Ge2 Pt3 Si1 Ti3 (Imm2), (100) face, 4.2 Å film
functional: r2SCAN
remark: doubtful: the gap is so narrow that the bands may be crossed or inverted
calculated band gap: 0.11 eV

IrPdNi2Si2 (P4mm), neutral Ni vacancy, 24-atom cell
functional: r2SCAN
density of states within about 0.4 eV of the Fermi level: 0.395 states/eV per atom

titanium tantalum vanadium carbide TiTa2VC3 (R3m), neutral point defect Ta_i, 28-atom cell, from the pure elements
functional: r2SCAN+D3(BJ)-ATM+SOC
remark: doubtful: it includes the strain energy of another functional's geometry
formation energy: 5.11 eV

intermetallic MgLa2Zn3Al4 (P-4m2), neutral point defect V_Zn (4-fold site), 30-atom cell, from the pure elements
functional: HSE06
remark: doubtful: it includes the strain energy of another functional's geometry
formation energy: 2.37 eV

lanthanum chromium chloride LaCrCl6 (Fm-3m)
functional: HSE06
formation energy: -1.88 eV/atom

intermetallic WTi2Al3 (Amm2)
functional: PBEsol
calculated band gap: 0.00 eV

Br5 Cl1 Cs2 Ti1 (I4mm)
functional: HSE06
calculated band gap: 2.81 eV

K2NaBi (P63/mmc)
functional: HISS
calculated band gap: 0.62 eV

intermetallic Rh3Cu5 (R-3m), neutral point defect Rh_Cu (site 3 of 3), 32-atom cell
functional: HSE06
density of states within about 0.4 eV of the Fermi level: 0.633 states/eV per atom

magnesium mercury telluride MgHgTe2 (Pmn21)
functional: r2SCAN
mean electron effective mass: 0.11 m_e

strontium zinc antimonide SrZnSb2 (Pnma)
functional: r2SCAN
formation energy: -0.68 eV/atom

barium bismuth fluoride BaBi2F12 (P-1), point defect O_F (site 4 of 6), 1 in 24
functional: SCAN+rVV10
calculated gap between filled and empty levels: 2.022 eV